Calculated properties

Crystal & System & Theory & Remark & net growth per cycle (GPC) of Si at 400 °C [atoms/nm²] & net growth per cycle (GPC) of Ti at 400 °C [atoms/nm²] \\
\hline
thermal ALD of TiSi2 on Si-terminated C49-TiSi2(021) (axes a < c < b) from Ti(CH3CH(CH3)O)4, then SiH4, then H2 & doses: 10 Pa for 2 s then 100 Pa for 10 s then 100 Pa for 10 s, with 5 s purges & a mean-field microkinetic model on optB88-vdW//rev-vdW-DF2 (worse than guessing on published processes) & this model missed its lab check; growth from the precursor alone may be false; the model has no sink for the precursor's carbon, so any that stays limits growth; no growth of TiSi2, with solid SiC favoured; that may be false, as this functional puts deposition too far uphill & 0.029 & 0.015 \\